Computed values

With PBE0-D3(BJ)/SMD//B3LYP-D4, we obtain for the aqueous cleavage of the Si-Si bond of SiF-Si at a corner of a ten-atom cage cut from silicon and capped with H, as on a (111) face (a cluster model of silicon) by acid hydrolysis with H3O⁺ (microsolvated by 3 extra waters, 1 mol/L etchant, associative route) (remark: this method missed its lab check; probably too high, as the hydronium must stay beside the bond) a Gibbs energy of activation for TS1 measured from the separated reactants (Si-O formation and H transfer, 25 °C) of 119.2 kJ mol⁻¹, a free-energy difference at 25 °C (first intermediate, an adduct, minus separated reactants) of 115.0 kJ mol⁻¹, a G(INT2) − G(separated reactants) at 25 °C (bond broken, new group on the center) of 162.1 kJ mol⁻¹ and a free energy of the product complex with respect to the isolated reactants at 25 °C of -13.8 kJ mol⁻¹.

With HSE06 on r2SCAN geometries, we obtain for an O vacancy with one H 3.5 Å away (charge 0; as H on metal; the missing O was bonded to 1 In, 1 Ga and 2 Zn; the metals nearest to the vacant site are Zn at 1.6 Å, Ga at 2.1 Å, Zn at 2.2 Å, Zn at 2.2 Å and Zn at 3.6 Å) in amorphous InGaZnO₄ (a-InGaZnO₄) (remark: not checked against measurements; a learned potential made the glass; this form is never the stable one in HSE06) a standard deviation of the full EPR spectrum due to In, Ga and H hyperfine splittings of 10.2 mT, a standard deviation of the full EPR spectrum due to In, Ga and H hyperfine splittings excluding the largest-contributing nucleus of 5.3 mT and an effective fraction of the ~170-atom cell over which the spin is delocalised (participation ratio) of 0.077.

Calculations on In on Si's site in TiSi2 in Cmcm (the lowest of the inequivalent sites) with optB86b-vdW on r2SCAN geometries (remark: not checked against measurements) yield an In impurity formation energy, referenced to bulk In and bulk Si of 1.31 eV.

Calculations on a Cl atom (bonded to 2 Hf of the surface) of reacted SiCl4 (split into Cl3Si (on O) and Cl (on Hf)) on amorphous HfO2 with 6.7 F per nm² (coverage 0.84 per nm²) with r2SCAN ΔSCF on r2SCAN+rVV10 geometries (remark: its lab check passed, but had no case like this; one small patch, and a learned potential made the glass; the surface is metastable, as it has a lower form; other products may be lower) yield a Cl 2p3/2 core-level binding energy (CLBE, from the surface's pre-adsorption vacuum level, aligned to one measured peak) of 203.90 eV.

With r2SCAN+rVV10 with HSE06 band edges, we obtain for Wᵢ in orthorhombic Sb₂Se₃ in Pnma (remark: a lower state may be missing; spin-orbit coupling matters here, and is left out; less sure for a partly filled d or f shell) a (0/1−) CTL above the VBM of 1.02 eV and a (0/1−) CTL below the CBM of 0.39 eV.

Calculations on an O atom (bonded to 3 Ga; 2.63 Å from the defect) at interstitial H (charge -1; as H on metal; nearest metals Ga at 1.6 Å, Ga at 2.3 Å, Ga at 2.8 Å, Ga at 2.9 Å and Zn at 3.0 Å) in amorphous Ga-Zn mixed oxide with a molar Ga-to-Zn ratio of 5:1 with HSE06 on r2SCAN geometries (remark: such values missed their lab check; a learned potential made the glass; usually not the lowest form at this charge) yield a ¹⁷O NMR quadrupolar coupling parameter C_Q of 4.72 MHz.

Calculations on an O atom (neighbours Zn at 2.00 Å (which has 4 O), In at 2.11 Å (5 O), Zn at 2.15 Å (4 O), In at 2.22 Å (5 O); 3.76 Å from the defect) at an O vacancy holding one H (charge -1; as H on metal; the missing O was bonded to 2 In and 2 Zn; nearest metals In at 1.6 Å, In at 2.0 Å, Zn at 2.1 Å, Zn at 3.2 Å and Zn at 3.5 Å) in amorphous phase of In-Ga-Zn-O with 5:1:3 cation stoichiometry with r2SCAN meta-GGA (remark: such values missed their lab check; a learned potential made the glass; metals trap two of the electrons, and in HSE06 such forms are almost never as stable as charge +1) yield a ¹⁷O NMR quadrupolar coupling parameter C_Q of 2.70 MHz and an electric-field-gradient (EFG) asymmetry η of 0.86.

Calculations on the reaction Al(iPr-amd)(C2H5)2* → Al(iPr-amd)(C2H5)* + C2H5* on Al/Cu-terminated θ-CuAl2(101) (iPr-amd: N,N'-diisopropylacetamidinate) with harmonic transition-state theory on RPBE//rev-vdW-DF2 yield a log10 of the reverse rate constant in s⁻¹ at 300 °C, per site at unit coverages of 0.7 and a log10 γ at 300 °C, γ = reaction probability per gas-surface collision of -21.5.